Calculated properties

[DFT-r2SCAN] MnAg3Zn4 (space group P4/mmm): magnetic moment = 0.5 μB per atom
[r2SCAN+U+rVV10] FeIrCl6 (space group P-31c): magnetic moment = 0.0 μB per atom
[DFT-r2SCAN] CaLa2YFe (space group P4/mmm): magnetic moment = 0.0 μB per atom
[DFT-r2SCAN] CaCu3Ga2Ru2O12 (space group C2/m): magnetic moment = 0.1 μB per atom
[DFT-r2SCAN] Sr2CoPdN (space group P4/mmm): magnetic moment = 0.0 μB per atom
[DFT-r2SCAN] La4Al2S (space group C2/m): magnetic moment = 0.1 μB per atom
[DFT-r2SCAN] EuOsO4 (space group P-1): magnetic moment = 1.0 μB per atom
[r2SCAN+U] BiCu2O2(PO4) (space group Pnma): magnetic moment = 0.0 μB per atom